{"compound": "EuCa3Zn2", "space_group": "P4mm", "method": "PBEsol+U", "magnetization M [μB/atom]": 1.21}
{"compound": "CeAg2Ga", "space_group": "Fm-3m", "method": "PBEsol", "magnetization M [μB/atom]": 0.15}
{"compound": "MoFe2ScN", "space_group": "P4/mmm", "system": "on the lattice of MoFe2GaN", "method": "HSE06", "magnetization M [μB/atom]": 0.85}
{"compound": "tetragonal Ca₄Pt₂FeNiN₂", "space_group": "I4/mmm", "system": "under biaxial strain of +1.6% in the (001) plane", "method": "EV93", "magnetization M [μB/atom]": 0.19}